{"compound": "Re-doped 2H-MoTe₂ (P63/mmc) with 2% of Mo sites substituted (2.6×10²⁰ cm⁻³)", "system": "bulk van der Waals crystal, ordered neutral dopants, lattice fixed at undoped-host r2SCAN+rVV10 values, mm2 (C2v) site, without spin-orbit coupling", "method": "r2SCAN on r2SCAN+rVV10 geometries", "remark": "not checked against measurements; another form is close in energy, and other methods may prefer it", "atom-projected weight of Re at the conduction band edge EC [%]": 1.9, "difference in conduction band edge energy between spin channels (minority minus majority) [eV]": -0.004}